Computed values

At the PBEsol ΔSCF on r2SCAN+rVV10 geometries level, a surface Ru atom (bonded to 9 Ru, and to Ru of the adsorbate; level with the adsorbate-free surface's top heavy atom; one of 2 alike) beside reacted RuCp2 (split into C10H9Ru (on Ru) and H (on Ru)) on bare Ru(0001) (coverage 0.99 per nm²) (remark: its lab check passed, but had no case like this; other products may be lower) shows a core-level Ru 3d5/2 binding energy (from the Fermi level, calibrated to one measured line) of 279.72 eV and a core-level Ru 3d5/2 binding-energy shift (relative to the substrate's own line) of -0.27 eV.
According to r2SCAN ΔSCF on r2SCAN+rVV10 geometries, a surface Ru atom (bonded to 6 Al and 4 Ru, and to C and Ga of the adsorbate; 0.2 Å above the adsorbate-free surface's top heavy atom; one of 2 alike) beside intact adsorbed GaMe3 on bare RuAl(110) (coverage 1.00 per nm²) (remark: its lab check passed, but had no case like this; its calibration, in a metal, may not carry over; at best metastable, as a reacted form is lower) has a core-level Ru 3d5/2 binding energy (from the Fermi level, calibrated to one measured line) of 278.79 eV.
According to r2SCAN ΔSCF on r2SCAN+rVV10 geometries, a Ru atom (bonded to 7 C) of intact adsorbed tricarbonyl(2,3-dimethylbutadiene)ruthenium on hydroxylated m-HfO2(-111) with terminal and bridging OH coverages of 2.3 and 2.3 nm⁻² (surface coverage 0.76 nm⁻²) (remark: its lab check passed, but had no case like this; its calibration, in a metal, may not carry over; less sure for a transition metal in a compound) has a core-level Ru 3d5/2 binding energy (from the vacuum level of the adsorbate-free surface, calibrated to one measured line) of 287.48 eV.
According to HSE06 ΔSCF on r2SCAN+rVV10 geometries, a Ru atom (in C8H10O2Ru; bonded to 6 C, and to N of the surface) of the adsorbed product of the step Ru(dmbd)(CO)3 → Ru(dmbd)(CO)2* + CO (dmbd = 2,3-dimethylbutadiene) on β-Si3N4(0001) surface with 6.0 NH2 and 6.0 NH groups per nm² (surface coverage 0.67 nm⁻²) (remark: its lab check passed, but had no case like this; its calibration, in a metal, may not carry over; the product may have lower forms; less sure for a transition metal in a compound) has a core-level Ru 3d5/2 binding energy (from the vacuum level of the adsorbate-free surface, calibrated to one measured line) of 284.90 eV.
At the r2SCAN ΔSCF on r2SCAN+rVV10 geometries level, a Ru atom (in O2Ru; bonded to 2 O, and to 4 Mo of the surface) of reacted RuO4 (split into ORu (on Mo) and 3 × O (on Mo)) on clean Mo(110) surface (surface coverage 0.89 nm⁻²) (remark: its lab check passed, but had no case like this; its calibration, in a metal, may not carry over; other products may be lower; less sure for a transition metal in a compound) shows a core-level Ru 3d5/2 binding energy (from the Fermi level, calibrated to one measured line) of 279.24 eV.